DFT results

## CO dissociation (CO* → C* + O*) on Mo(110) with atomic carbon preadsorbed at 8.9 nm⁻², in-plane cell area 1.12 nm²
harmonic transition-state theory on RPBE//rev-vdW-DF2 results
remark: the layer has a lower arrangement that the search missed; the surface itself rearranges; the layer rearranges into a higher form than its reference, and a lower one may exist; may include a further rebuilding of the surface; any barrier to entering the layer is left out
log10(reaction probability per collision from the gas) at 300 °C, site blocking by the layer ignored: 0.0

## reaction Ru(dmpd)2* → Ru(CH3C(CH)CHC(CH2)CH3)(dmpd)* + H* on Ru(0001) precovered with 5.0 H per nm², 1.59 nm² cell, dmpd: 2,4-dimethylpentadienyl
harmonic transition-state theory on rev-vdW-DF2 results
remark: this method missed its lab check on clean surfaces' barriers; the search may have missed a lower arrangement of the layer; the barrier may be too low, as DFT didn't follow the whole path; any barrier to entering the layer is left out; no saddle, as the path falls straight to the products; may be too fast, as any rise to the separated fragments isn't counted
log10(reaction probability per collision from the gas) at 300 °C, site blocking by the layer ignored: 0.0